Calculated properties

Calculations on an O atom (bonded to 1 In, 1 Ga and 1 Zn; 3.67 Å from the defect) at an O vacancy holding one H (charge +1; as H on metal; the missing O was bonded to 2 In and 2 Zn; nearest metals In at 1.9 Å, In at 2.4 Å, Zn at 2.8 Å, Zn at 2.8 Å and Zn at 3.0 Å) in InGaZnO<sub>4</sub> (amorphous, quench rate = 270 K/ps) with HSE06 on r2SCAN geometries (remark: such values missed their lab check; a learned potential made the glass) yield a quadrupole coupling C_Q of ¹⁷O of 5.24 MHz.